optB88-vdW//rev-vdW-DF2 run on reaction Cu(acac)2* → Cu(CH3C(O)CHC(CH2)O)(acac)* + H* on Al-terminated θ-CuAl2(001) precovered with 5.5 C2H5 per nm², 1.83 nm² cell, acac: acetylacetonate (remark: the same calculation in rev-vdW-DF2 missed its lab check on clean surfaces' barriers; the surface itself rearranges; the layer rearranges into a higher form than its reference, and a lower one may exist) finished: energy of the transition state relative to the gas-phase reactant = -0.05 eV